VCu2CsSe4 (Ama2) / PBE / theoretical least direct gap 1.03 eV
FeSiO4H2 (Pm) / r²SCAN+U / volume 7.5 Å³/atom
FeLiK2Cl6 (P2_1/c) / r²SCAN+U+rVV10 / volume 23.1 Å³/atom
Ba2H2B2O5(OH)2 (C2) / r²SCAN+rVV10 / formation energy -2.18 eV/atom
double perovskite TaCrCa2O6 / r²SCAN+U / largest altermagnetic splitting 0.05 eV / mean altermagnetic splitting 0.012 eV / lead of the best altermagnetic order over the best other 0.7 meV per magnetic atom
PtSmP (P-6m2) / r2SCAN (remark: 4f levels left out) / theoretical band gap 0.00 eV
CuKSb2Se4 (Cmcm) / r²SCAN+rVV10 / shear modulus 19 GPa / Young's modulus 49 GPa
MnTl3I5 (I4/mcm) / r²SCAN+U / formation energy -0.78 eV/atom
LiBeCl3 (C2221) / r²SCAN0 / theoretical band gap 8.83 eV
CuAgRb2F6 (P4/mmm) / r2SCAN / largest atomic moment 0.94 μB / magnetisation 0.08 T / size of the spin polarisation at Fermi level 0.0 % / lead of parallel spins over the best other order 8 meV per magnetic atom
NaSnAs (P63mc) / r2SCAN / density 4.39 g/cm³ / energy above competing phases -26 meV/atom
IrOsW (Pnma) / PBE / formation energy -0.13 eV/atom
Cu2PbNaF7 (Cc) / r2SCAN / volume 13.5 Å³/atom
anti-Ruddlesden–Popper Bi2Ca4O / HSE06 / formation energy -1.62 eV/atom
SnNi2S4 (Cmmm), transition: Néel / r²SCAN fit to orders / Curie-Weiss temperature by the fit to orders -1432 K
Co3CaO6 (Cm) / r2SCAN / volume 11.1 Å³/atom